{"formula": "Li2Sr3Sn5(0 1 0) surface", "sg": "Cmcm", "xc": "RPBE", "adsorption energy of N by RPBE [eV]": 0.86}
{"formula": "GaAl2N3(1 0 1) surface", "sg": "Cm", "xc": "r²SCAN", "surface energy [J/m2]": 2.23}
{"formula": "Ho2WO6", "sg": "P2/c", "xc": "r²SCAN", "bulk modulus [GPa]": 175}
{"formula": "Er2HfS5", "sg": "Pnma", "xc": "HSE", "remark": "4f levels left out", "computed band gap [eV]": 2.08}